Calculated properties

- rutile TiO2 with 1 Ba for Ti and 2 Ta for Ti in 8 formula units, lowest arrangement found, stress-free, space group Cm: HSE06 on r²SCAN+rVV10 geometries (remark: not checked against measurements; the rutile cell is probably only metastable; the rutile cell is partly reconstructed) theoretical band gap 4.5 eV
- non-polar orthorhombic (Pbcn) HfO2 with uncompensated vacancies on 3.12% of the O sites, variable-cell relaxation to zero stress, Hf₃₂O₆₂ supercell: r²SCAN+rVV10 (remark: not checked against measurements) theoretical band gap (counting any defect levels) 1.4 eV
- Pca2₁ Hf₀.₅Zr₀.₅O₂ with 6.25% Ge on the cation sites, (001) epitaxial film, biaxial strain of 0%, alloy modelled by one Hf₁₅Zr₁₅Ge₂O₆₄ SQS, spatially uniform switching via a tetragonal structure: HSE06 on r²SCAN+rVV10 geometries (remark: the tetragonal structure is distorted) theoretical band gap (at the transition state) 5.8 eV
- rutile TiO₂ supercell (8 formula units) containing 1 oxygen vacancy and 2 Al substituting for Ti, lowest-energy configuration found, (101) film under +2% biaxial strain, space group P1: DFT-LDA (remark: not checked against measurements) theoretical band gap 2.1 eV
- Ba-doped m-Hf₀.₅Zr₀.₅O₂ (P21/c), 3.12 cat% Ba, with 1.56% compensating O vacancies, coherent with the (111) plane of the polar phase at +1% biaxial strain, in its own most stable orientation, one SQS supercell (Zr₁₆Hf₁₅BaO₆₃): DFT (PBEsol) (remark: not checked against measurements) theoretical band gap (counting any defect levels) 3.8 eV
- rutile TiO₂ supercell (8 formula units) containing 1 oxygen vacancy and 2 Sc substituting for Ti, lowest arrangement found, (110) film clamped to the lattice of IrO2, space group Imm2: DD-PBE0 on r²SCAN+rVV10 geometries (remark: not checked against measurements; for one orientation of the dopants) theoretical band gap 4.1 eV
- polar orthorhombic (Pca21) ZrO2, (001) film at 0% biaxial strain, uniform polarization reversal with oxygen crossing the cation planes, through Pbcm: HSE06 on r²SCAN+rVV10 geometries theoretical band gap (at the transition state) 5.5 eV
- Sc-doped polar orthorhombic HfO₂ (Pca2₁) with Sc on 6.25% of cation sites and charge-compensating vacancies on 1.56% of O sites, zero external stress, single Hf₃₀Sc₂O₆₃ SQS cell, lowest-lying free (unconstrained) switching path found, 32-f.u. cell: HSE06 on r²SCAN+rVV10 geometries theoretical band gap (at the transition state) 5.1 eV
- Ba-doped polar orthorhombic HfO₂ (Pca2₁) with Ba on 3.12% of cation sites and charge-compensating vacancies on 1.56% of O sites, coherent with the (111) plane of the polar phase at +1% biaxial strain, in its own most stable orientation, one SQS supercell (Hf₃₁BaO₆₃): HSE06 on r²SCAN+rVV10 geometries (remark: not checked against measurements) theoretical band gap (counting any defect levels) 5.6 eV
- Ga-doped polar orthorhombic Hf₀.₅Zr₀.₅O₂ (Pca2₁) with Ga on 6.25% of cation sites and charge-compensating vacancies on 1.56% of O sites, coherent with the (111) plane of the polar phase at -1% biaxial strain, in its own most stable orientation, one SQS supercell (Hf₁₅Zr₁₅Ga₂O₆₃): HSE06 on r²SCAN+rVV10 geometries (remark: not checked against measurements) theoretical band gap (counting any defect levels) 5.2 eV
- ZrO₂ + 6.25 at.% Si (cation basis), orthorhombic Pbca, antipolar, coherent with the (001) plane of the polar phase at -1% biaxial strain, in its own most stable orientation, one SQS supercell (Zr₃₀Si₂O₆₄): r2SCAN meta-GGA (remark: not checked against measurements) theoretical band gap (counting any defect levels) 4.0 eV
- Al-doped m-Hf₀.₅Zr₀.₅O₂ (P21/c), 6.25 cat% Al, with 1.56% compensating O vacancies, coherent with the (001) plane of the polar phase at +1% biaxial strain, in its own most stable orientation, one SQS supercell (Hf₁₅Zr₁₅Al₂O₆₃): r2SCAN meta-GGA (remark: not checked against measurements) theoretical band gap (counting any defect levels) 4.3 eV